DFT results

formula & symmetry & system & functional & remark & result & observed \\
\hline
RuCoNiGe6 & P3m1 & - & r²SCAN & - & electronic DOS in a window of about ±0.2 eV centered on the Fermi energy 0.453 states/eV per atom & - \\
ordered Ge$_{0.625}$Si$_{0.375}$ & Pmm2, No. 25 & neutral missing Ge atom (next to 1 Ge and 3 Si), 32 atoms per supercell & r²SCAN & - & mean outward displacement of first-shell atoms from the defect site -0.177 angstrom; max. displacement of host atoms 0.311 angstrom & - \\
zinc-blende ZnSe & F-43m & Al substituting for Zn, 1 in 16 & GGA-PBEsol & - & computed largest energy gap near the Fermi level 1.172 eV; computed occupied-unoccupied gap 0.000 eV & undoped ZnSe (zincblende, F-43m): band gap = 2.67 eV \\
InScO3 & C2/m & (001) surface, 19.7 Å film & GGA-PBEsol & - & average nearest-neighbor distance 2.064 angstrom; slab thickness d between the centres of the outermost atoms 17.45 angstrom; minimum distance between any two atoms 1.978 angstrom & - \\
Cd$_{6}$Te$_{3}$SSe$_{2}$ & Cm, No. 8 & - & PBE+D3 & doubtful: it includes the strain energy of another functional's geometry & energy relative to the composition-weighted average of Cd$_{3}$S$_{2}$Se and Cd$_{3}$Te$_{2}$Se in their Cm forms 5.385 meV per atom & - \\
KHgAs & P6$_{3}$/mmc, No. 194 & neutral missing K atom, 24-atom supercell, elemental reference states & r²SCAN & - & ΔE$_{f}$ 2.5 eV & - \\
PdSeS & P2$_{1}$2$_{1}$2$_{1}$, No. 19 & neutral missing S atom, 24-atom supercell, elemental reference states & LAK & doubtful: it includes the strain energy of another functional's geometry & ΔE$_{f}$ 1.4 eV & - \\
Zr$_{3}$Ge$_{3}$N$_{8}$ & R3, No. 146 & O dopant on a N site (next to 3 Ge), substitution level 1/16 & LAK & doubtful: it includes the strain energy of another functional's geometry & substitution energy -1.4 eV & - \\
Li$_{3}$AlGa$_{2}$S$_{3}$Se$_{3}$ & Cm, No. 8 & (010) face, 16.5-Å-thick slab & r2SCAN+SOC & doubtful: it includes the strain energy of another functional's geometry & surface energy 0.3 J m-2 & - \\
Ta3VZr4C4N4 & P3m1 & W substituting for Ta, 1 in 6 & GGA-PBE & - & electronic DOS in a window of about ±0.4 eV centered on the Fermi energy 0.603 states/eV per atom & - \\
TiAsCl & P3m1, No. 156 & two-dimensional (2D) nanosheet, layer number N = 1 & PBE+D3(BJ) & - & enthalpy of formation -0.8 eV/atom & - \\
ZrAlN$_{2}$ & P$\bar{3}$m1, No. 164 & - & GGA-PBEsol & - & electronic DOS in a window of about ±0.4 eV centered on the Fermi energy 0.240 states/eV per atom & - \\
GeSb$_{2}$Se$_{4}$ & - & neutral missing Se atom (site 2 of 4) in a sheet, 28 atoms per supercell & DFT-LDA & doubtful & IP 5.0 eV & - \\
Ti$_{2}$NbN$_{3}$ & I4/mmm, No. 139 & - & GGA-PBEsol & doubtful: it includes the strain energy of another functional's geometry & enthalpy of formation -1.9 eV/atom & - \\
AlIn$_{2}$Se$_{2}$S & - & two-dimensional (2D) nanosheet & HSE06@PBE & doubtful & electron affinity (EA) 3.7 eV & - \\
GaAl$_{5}$N$_{6}$ & P3m1, No. 156 & - & HSE06@PBE & - & computed largest energy gap near the Fermi level 4.834 eV; computed occupied-unoccupied gap 4.834 eV & - \\